Simulation summary

Within r²SCAN, intermetallic Sr₂Pd₂Ga in Immm, No. 71 is found to have an elastic constant (C44) of 18.4 GPa, an elastic constant (C55) of 18.9 GPa and an elastic constant (C66) of 34.7 GPa.